DFT results

r²SCAN predicts that RaP₈ (space group P-1, No. 2) has a volume of 23.3 Å³ per atom.

r²SCAN gives Zn₂Sr₃P₄ (space group C2/m, No. 12) a density of 4.17 g/cm³, an energy above competing phases of 2 meV/atom, a cohesive energy of 3.45 eV/atom and a states at Fermi level of 0.05 per eV per atom.

r2SCAN+DMFT at 600 K with a fixed double counting gives Ni₁₂Mn₃Ta (space group Im-3m, No. 229) (double counting: fixed, bands: r2scan, kelvin: 600) a resistivity's change with a tenth of the assumed scattering rate of 23 % and a paramagnet's electronic thermal conductivity at 600 K by DMFT of 13.9 W/(m K).

PBEsol, with HSE06's band energies gives InMg₂AgTe₄ (space group I-42m, No. 121) an acoustic phonons' share of the electrons' resistance, to the nearest 5% of 0.00 %, a momentum relaxation time of electrons of 75 fs, an electron mobility from full matrix elements, along the best axis of 830 cm²/(V s), a size of the Seebeck coefficient with 10¹⁸ electrons per cm³, by that model of 240 μV/K, an electrons' density-of-states mass on HSE06's bands of 0.16 mₑ and an electron mobility in the basal plane, where the crystal is tetragonal, trigonal or hexagonal of 830 cm²/(V s).

r2SCAN+rVV10 predicts that CdMgSe₂ (space group Pna2₁, No. 33) (temperature: 300) has a lattice thermal conductivity in its best direction at 300 K by the Boltzmann equation in r2SCAN of 4.63 W/(m K), a mean lattice thermal conductivity with one isotope of each element at 300 K by the Boltzmann equation in r2SCAN of 4.29 W/(m K), a share of the heat-carrying phonons' scattering that is by four-phonon collisions at 300 K by the Boltzmann equation in r2SCAN of 18.7 %, a free path beyond which half of the heat is carried at 300 K by the Boltzmann equation in r2SCAN of 106.8 nm, a lattice thermal conductivity along a at 300 K by the Boltzmann equation in r2SCAN of 3.86 W/(m K) and a lattice thermal conductivity along b at 300 K by the Boltzmann equation in r2SCAN of 4.08 W/(m K).

PBEsol gives the (11-20) Ga₂MoTi₃ surface (space group P-3m1, No. 164) a work function of 4.53 eV.

r2SCAN+rVV10 gives ScSbTe (space group Pnma, No. 62) a bulk modulus of 69 GPa.

an optimally tuned hybrid (PBE-based) gives Y₄N₂S₃ (space group C2/m, No. 12) a tuned share of exact exchange at short range of 16.3 % and a spread of the Wannier function that it's tuned on of 2.16 Å².

r2SCAN+rVV10 gives Ag2BeSiS4 (space group Pc) a lowest optical vibration at Γ of 39 cm⁻¹, a highest vibration at Γ, with the longitudinal shift of 591 cm⁻¹ and a largest principal static permittivity of 8.34.

r²SCAN predicts that cinnabar-type HgSe (space group P3221) (temperature: 600, carriers: electrons, doping: 19) has a mobility of electrons at 600 K by AMSET along the second-best axis of 20 cm²/(V s), a share of polar phonons in the pure crystal's scattering of electrons at 600 K of 98 %, a rate at which polar phonons scatter electrons in the pure crystal at 600 K of 176.1 per ps, a mobility with 10¹⁹ electrons per cm³ at 600 K by AMSET of 25 cm²/(V s), a conductivity with 10¹⁹ electrons per cm³ at 600 K by AMSET of 40 S/cm and a peak power factor with electrons at 600 K by AMSET along the best axis of 8.2 μW/(cm K²).

HSE06 predicts that ZrSrP₂ (space group R-3m, No. 166) has a formation energy of -1.38 eV per atom.

AMSET (on HSE06's bands) predicts that AlInZnTe₄ (space group P2/m, No. 10) has a mobility of electrons in the photodiode of 45.2 cm²/(V s) and a mobility of holes in the photodiode of 29.4 cm²/(V s).

an optimally tuned hybrid with spin-orbit coupling gives Sn₃SrS₄ (space group Pm, No. 6) a theoretical band gap of 1.21 eV.

r²SCAN predicts that the (221) AlOs surface (space group Pm-3m, No. 221) has a work function of 4.93 eV.

r²SCAN predicts that CoFeMg (space group Imma, No. 74) has a density of 5.54 g/cm³, an energy above competing phases of 192 meV/atom, a cohesive energy of 3.65 eV/atom and a states at Fermi level of 0.54 per eV per atom.

r²SCAN gives In₄C₃ (space group R-3m, No. 166) a density of 6.93 g/cm³, an energy above competing phases of 887 meV/atom, a cohesive energy of 3.75 eV/atom and a states at Fermi level of 0.01 per eV per atom.

r²SCAN gives L21 InNi₂Sc a volume of 15.1 Å³ per atom.

r²SCAN gives Sc3Al5O12 (space group R-3) a density of 3.97 g/cm³, an energy above competing phases of 74 meV/atom and a cohesive energy of 6.65 eV/atom.

r²SCAN gives ZrLi₁₁Sb₅ (space group Cm, No. 8) a magnetic moment of 0.00 μB per atom.

r²SCAN predicts that Gd3NSe3 (space group Pnma) has a volume of 23.9 Å³ per atom.

HSE06 gives chalcopyrite-type CuPN₂ a theoretical band gap of 3.25 eV.

Boltzmann transport at a constant relaxation time (r2SCAN's bands fitted to HSE06's, with spin-orbit coupling) gives InBi₃Te₆ (space group R3m, No. 160) (temperature: 300, bands: hse06) a Seebeck coefficient without doping at 300 K of -30 μV/K.

r2SCAN+rVV10 predicts that Sr2Rh7P6 (space group P-421m) has a shear modulus of 63 GPa and a Young's modulus of 167 GPa.

r²SCAN gives V₂GdO₄ (space group Pnma, No. 62) a bulk modulus of 191 GPa.